r2SCAN run on triclinic N₃Sr₂W in P1̄ finished: Sr RMS displacement per axis at 298 K = 0.090 angstrom, W RMS displacement per axis at 298 K = 0.068 angstrom, N RMS displacement per axis at 298 K = 0.101 angstrom
r2SCAN run on monoclinic Ge₂MgO₆Zn in C2/c finished: Mg RMS displacement per axis at 298 K = 0.075 angstrom, Zn RMS displacement per axis at 298 K = 0.087 angstrom, Ge RMS displacement per axis at 298 K = 0.065 angstrom, O RMS displacement per axis at 298 K = 0.080 angstrom
r2SCAN run on Nb3AsTe3 in P63/m finished: Nb RMS displacement per axis at 298 K = 0.072 angstrom, As RMS displacement per axis at 298 K = 0.067 angstrom, Te RMS displacement per axis at 298 K = 0.077 angstrom
r2SCAN+U run on monoclinic Ba₄Fe₂MoO₁₂W in C2 finished: Ba RMS displacement per axis at 298 K = 0.080 angstrom, Fe RMS displacement per axis at 298 K = 0.071 angstrom, W RMS displacement per axis at 298 K = 0.057 angstrom, Mo RMS displacement per axis at 298 K = 0.059 angstrom, O RMS displacement per axis at 298 K = 0.087 angstrom